First-principles data

the gas-phase protolysis TiF4 + CH3SH → Ti(CH3S)F3 + HF by ωB97X-D3(BJ) → Ti-S distance (new bond, first product) 2.23 Å, Ti–S Mayer bond order in the first product (new bond) 1.21, Ti Hirshfeld charge (first product) 0.66 e, length of the new hydrogen–fluorine bond in the second reaction product 0.93 Å, second-product Mayer bond order for the newly created H–F bond 0.97